First-principles data

Mg₄Sc₅ [P6₃/mcm, #193] | DFT-r2SCAN | Sc 3d partial density of states at the Fermi level per eV per Sc atom: 1.38
FeMn₄Nb₅ [P4/mmm, #123] | DFT-r2SCAN | Nb 4d partial density of states at the Fermi level per eV per Nb atom: 0.40 | Mn 3d partial density of states at the Fermi level per eV per Mn atom: 0.37 | Fe 3d partial density of states at the Fermi level per eV per Fe atom: 0.86
Ga₂AgPdSr [I4̄m2, #119] | DFT-r2SCAN | Sr 4d partial density of states at the Fermi level per eV per Sr atom: 0.39 | Pd 4d partial density of states at the Fermi level per eV per Pd atom: 0.24 | Ag 4d partial density of states at the Fermi level per eV per Ag atom: 0.072 | Ga 4s partial density of states at the Fermi level per eV per Ga atom: 0.064 | Ga 4p partial density of states at the Fermi level per eV per Ga atom: 0.55
FrAmSe4 [P4/nbm] | r2SCAN+rVV10 | Am 6d partial density of states at the Fermi level per eV per Am atom: 0.10 | Am 5f partial density of states at the Fermi level per eV per Am atom: 1.55 | Se 4p partial density of states at the Fermi level per eV per Se atom: 0.16